Within HSE06, vanadium on Mo's site in free-standing monolayer MoSi2N4 (remark: such sites, shapes and spins missed their lab check) is found to have a total spin magnetization for charge state +1 of 0.0 μB, a distance from V to the nearest N atom, charge state q = +1 of 2.02 Å, a total spin magnetization for charge state 0 of 1 μB, a distance from V to the nearest N atom, charge state q = 0 of 2.04 Å, a net atomic charge of V from Bader analysis, charge state 0 of 1.76 e and a total spin magnetization for charge state -1 of 0.0 μB.

one Cl atom on free-standing monolayer 1H-MoS2 with two S vacancies, one in each face and as close as they can be (at the transition state for passing through) was studied in HSE06-D3(BJ) on r2SCAN+rVV10 geometries (remark: bonds of the sheet break open), where its total spin magnetic moment equals 1 μB, its largest absolute site moment pointing against the main moment, in its PAW sphere equals 0.99 μB, its largest on-site moment in the PAW sphere, magnitude equals 1.05 μB and its calculated Γ-point energy gap E_g in a supercell with 79 sheet atoms equals 1.36 eV.

Sn on In's site with added F near the interface of amorphous HfO2 on amorphous In2O3 (3.0 Å into the amorphous In2O3 from interface 1) was studied in HSE06 (remark: one site in one model), where its net spin moment, q = +2 equals 0.00 μB.

Within HSE06, N_O point defect close to the interface of amorphous Al2O3 on amorphous InGa3Zn2O8 (mixed Ga/In/Zn coordination (1/2/1), 6.3 Å inside a-InGa3Zn2O8 from interface 1) (remark: one site in one model; its depth differs with its charge) is found to have a net spin moment, q = +2 of 1 μB, a N–O bond length, the shortest bond of the N atom, in charge state +2 of 1.328 Å, an IAO partial charge on N (charge state +2) of -0.46 e and a Hirshfeld spin moment of the N atom carrying the most spin, charge state +2 of 0.58 μB.

O vacancy close to the Si(111)/SiO2 interface (distance to interface 1 = 0.6 Å, in a-SiO2, Si coordination number 2) was studied in HSE06 (remark: one site in one model), where its net spin moment, q = +1 equals 1 μB, its shortest Si···Si separation across the vacancy, charge state +1 equals 3.93 Å and its Hirshfeld spin moment of the Si atom carrying the most spin, charge state +1 equals 0.54 μB.

an interfacial N dangling bond backed by three Ga, with F added, in SiO2 on the polar faces of GaN (distance from interface 2 1.0 Å, within GaN, (000-1) N-face in contact with SiO2) was studied in HSE06 (remark: one site in one model; the passivant doesn't stay bonded at the defect; the defect moves or rebonds away from this site), where its net spin moment, q = -2 equals 0.00 μB, its F–Si bond length, the shortest bond of the F atom, in charge state -2 equals 1.789 Å and its IAO partial charge on F (charge state -2) equals -0.50 e.

Within HSE06, a near-interfacial V_Ge center in a HfO2-on-Ge(001) stack (site coordinated to 4 Ge in the Ge layer, 3.2 Å below its upper (001) interface with HfO2 (interface 1)) (remark: one site in one model) is found to have a net spin moment, q = -1 of 1 μB, a shortest Ge···Ge separation across the vacancy, charge state -1 of 3.35 Å and a Hirshfeld spin moment of the Ge atom carrying the most spin, charge state -1 of 0.21 μB.

Within RPBE-D3(0) on r2SCAN+rVV10 geometries, one F atom on an unsupported h-BN monolayer with a 21.8° misorientation tilt boundary of five- and seven-membered rings bearing B–B bonds (where it lands from above, the relaxed defect's two sides differing and one being called the upper) is found to have a total spin magnetic moment of 1 μB.

the (V_S + H) complex near the h-BN/monolayer-MoS2 interface (at a depth of 1.5 Å in single-layer MoS2 from interface 1) was studied in HSE06+D3(BJ) (remark: one site in one model), where its net spin moment, q = +1 equals 0.00 μB, its H–Mo bond length, the shortest bond of the H atom, in charge state +1 equals 2.047 Å and its IAO partial charge on H (charge state +1) equals -0.24 e.

a near-interfacial O atom occupying one C site in a stack of SiO2 on the polar planes of 4H-SiC (4H-SiC(000-1) C face against SiO2, interface 2, 6.2 Å into the 4H-SiC, 4 Si nearest neighbours) was studied in HSE06 (remark: one site in one model), where its net spin moment, q = +2 equals 0.00 μB, its O–Si bond length, the shortest bond of the O atom, in charge state +2 equals 1.981 Å and its IAO partial charge on O (charge state +2) equals -0.74 e.

Ga on As's site near the interface of Al2O3 on cation-terminated In0.5Ga0.5As(001) (7.9 Å into the In0.5Ga0.5As from interface 2, the lower cation-terminated (001) face of In0.5Ga0.5As against Al2O3, at a site bonded to 2 Ga + 2 In) was studied in HSE06 (remark: one site in one model), where its net spin moment, q = +2 equals 0.00 μB, its nearest-neighbour distance of the Ga atom (Ga–Ga), q = +2 equals 2.432 Å and its IAO partial charge on Ga (charge state +2) equals 0.03 e.

Within HSE06, C on O's site with added H near the interface of amorphous Al2O3 on amorphous InGaZn4O7 (6.6 Å into the amorphous InGaZn4O7 from interface 1) (remark: one site in one model; the passivant doesn't stay bonded at the defect) is found to have a net spin moment, q = +1 of 0.00 μB.

interstitial H near the monoclinic HfO2(001)/amorphous SiO2 interface (0.2 Å from interface 2 in a-SiO2, bonded to 1 O for q = +2 and to 1 Hf + 1 Si for q = -1) was studied in HSE06 (remark: one site in one model), where its net spin moment, q = -1 equals 0.00 μB, its H–Si bond length, the shortest bond of the H atom, in charge state -1 equals 1.505 Å and its IAO partial charge on H (charge state -1) equals -0.23 e.

Within HSE06, an interstitial O atom close to the interface between Al2O3 and 4H-SiC(0001) (d = 5.0 Å into 4H-SiC, interface 2, 4H-SiC (000-1) (C face)/Al2O3, q = +2: bonded to 1 C + 2 Si, q = -2: bonded to 3 Si) (remark: one site in one model) is found to have a net spin moment, q = 0 of 0.00 μB, an O–C bond length, the shortest bond of the O atom, in charge state 0 of 1.396 Å and an IAO partial charge on O (charge state 0) of -0.67 e.

Within HSE06, an Al vacancy in the interfacial region of pseudomorphic Al0.25Ga0.75N on GaN(0001) (Al0.25Ga0.75N side of interface 2, which is the N-polar (000-1) face of GaN, 1.0 Å in, 4 N nearest neighbours) (remark: one site in one model) is found to have a net spin moment, q = -3 of 0.00 μB and a shortest N···N separation across the vacancy, charge state -3 of 3.54 Å.

Within HSE06, Zn_Hf point defect close to the interface of amorphous HfO2 on amorphous InGaZn4O7 (distance to interface 2 = 1.1 Å, in a-HfO2, O coordination number 6) (remark: one site in one model) is found to have a net spin moment, q = -2 of 0.00 μB, a Zn–O bond length, the shortest bond of the Zn atom, in charge state -2 of 1.929 Å and an IAO partial charge on Zn (charge state -2) of 1.49 e.

Within HSE06, interstitial O near the HfSiO4/Si(001) interface (0.8 Å into the Si from interface 2, the lower (001) face of Si against HfSiO4, bonded to 2 Si at charge 0, bonded to 1 Hf + 1 Si at charge -2) (remark: one site in one model) is found to have a net spin moment, q = 0 of 0.00 μB, an O–Si bond length, the shortest bond of the O atom, in charge state 0 of 1.614 Å and an IAO partial charge on O (charge state 0) of -0.91 e.

Within HSE06, an O vacancy with added 2 H near the interface of Hf0.5Zr0.5O2/SiO2 on Si(001) (0.1 Å into the amorphous Hf0.5Zr0.5O2 from interface 2, the first interface of SiO2 with Hf0.5Zr0.5O2) (remark: one site in one model) is found to have a net spin moment, q = +2 of 0.00 μB.

N on O's site with added H near the interface of amorphous Al2O3 on β-Ga2O3(-201) (β-Ga2O3, d = 3.3 Å from interface 1) was studied in HSE06 (remark: one site in one model; the passivant doesn't stay bonded at the defect), where its net spin moment, q = +1 equals 1 μB and its Hirshfeld spin moment of the N atom carrying the most spin, charge state +1 equals 0.78 μB.

O interstitial near the amorphous HfO2/amorphous InGaZnO4 interface (1.1 Å into the amorphous HfO2 from interface 2, bonded to 1 Hf + 1 O + 1 Zn at charge +2, bonded to 3 Hf at charge -2) was studied in HSE06 (remark: one site in one model; its depth differs with its charge), where its net spin moment, q = +1 equals 1 μB, its nearest-neighbour distance of the O atom (O–O), q = +1 equals 1.435 Å, its IAO partial charge on O (charge state +1) equals -0.54 e and its Hirshfeld spin moment of the O atom carrying the most spin, charge state +1 equals 0.81 μB.

an As vacancy in the interfacial region of pseudomorphic In0.5Ga0.5As on InP(001) (distance into In0.5Ga0.5As from interface 1: 6.6 Å, first coordination shell of 2 Ga and 2 In) was studied in HSE06 (remark: one site in one model), where its net spin moment, q = +1 equals 0.00 μB and its shortest In···In separation across the vacancy, charge state +1 equals 3.06 Å.

an O vacancy with added H near the interface of SiO2 on Si0.75Ge0.25(001) strained to Si (0.4 Å from interface 1 on the amorphous SiO2 side) was studied in HSE06 (remark: one site in one model; its depth differs with its charge), where its net spin moment, q = 0 equals 1 μB, its H–Si bond length, the shortest bond of the H atom, in charge state 0 equals 1.454 Å, its IAO partial charge on H (charge state 0) equals -0.19 e and its Hirshfeld spin moment of the Si atom carrying the most spin, charge state 0 equals 0.55 μB.

Within r2SCAN+rVV10, one P atom on free-standing monolayer h-BN with a six-atom hole (one ring) (at its landing site) is found to have a total spin magnetic moment of 1 μB.

an N dangling bond (backed by three Ga) with added F near the interface of Si3N4 on the polar faces of GaN (1.0 Å into the GaN from interface 2, the N face, (000-1), of GaN against Si3N4) was studied in HSE06 (remark: one site in one model; the passivant doesn't stay bonded at the defect; the defect moves or rebonds away from this site; its depth differs with its charge), where its net spin moment, q = -1 equals 1 μB, its F–Si bond length, the shortest bond of the F atom, in charge state -1 equals 1.622 Å, its IAO partial charge on F (charge state -1) equals -0.54 e and its Hirshfeld spin moment of the N atom carrying the most spin, charge state -1 equals 0.64 μB.